According to DFT (r2SCAN), Ta on Al's site in InAlP2 (P-4m2) (remark: this charge state isn't settled) has a shortest Ta–P bond length, q = -1 of 2.45 angstrom and an off-center distance of the Ta dopant, charge state -1 of 0.10 angstrom.